First-principles data

| crystal | symmetry | case | method | remark | first-peak true compressive stress of the perfect crystal [GPa] | engineering compressive strain at the ideal compressive strength [%] | ratio of theoretical strength to Young's modulus (σth/E) |
|---|---|---|---|---|---|---|---|
| RuSi | Pm-3m | in compression along [110], other stresses relaxed | r²SCAN | not checked against measurements; run without spin, though a magnetic state lies lower at the highest stress; in r2SCAN an instability sets in before the peak | 42.5 | 12.9 | 0.176 |